First-principles data

compound  symmetry  case  functional  mixing energy [meV/atom]  alloy interaction parameter [eV per shared site]  density [g/cm3]  excess volume relative to Vegard's law [%]
Ca(NixCo1−x)2Ge2 (x = 0.25)  I4/mmm  random-alloy phase  r²SCAN  2.1  0.027  6.22  0.6